First-principles data

At the r2SCAN level, Ir3Sr2Ge (R-3m, #166) shows a 5d orbital population per Ir atom (occupied states) of 8.3, a DOS-weighted average of E − EF over occupied Ir 5d states of -2.22 eV, a 4s orbital population per Ge atom (occupied states) of 1.5, a DOS-weighted average of E − EF over occupied Ge 4s states of -9.25 eV, a 4p orbital population per Ge atom (occupied states) of 3.1 and a DOS-weighted average of E − EF over occupied Ge 4p states of -3.68 eV.

According to r2SCAN, WVNb (P4/nmm, #129) has a ρλ figure of merit along the worst transport axis of 12.3 ×10⁻¹⁶ Ω m².

At the r2SCAN+rVV10 level, Bi2AgSbS6 (R3, #146) shows a 4d orbital population per Ag atom (occupied states) of 9.8, a centre of gravity of the occupied Ag 4d states with respect to the top of the valence band of -3.20 eV, a 6s orbital population per Bi atom (occupied states) of 2.0, a centre of gravity of the occupied Bi 6s states with respect to the top of the valence band of -10.11 eV, a 6p orbital population per Bi atom (occupied states) of 2.1 and a 5s orbital population per Sb atom (occupied states) of 1.4.

At the r2SCAN level, La2Cu4GaGe3 (P-4m2) shows an absorption cross section per unit volume of a small sphere in water from 400 to 700 nm of 17 μm²/μm³ and an absorption cross section per unit volume of a small sphere in water from 700 to 1350 nm of 7.9 μm²/μm³.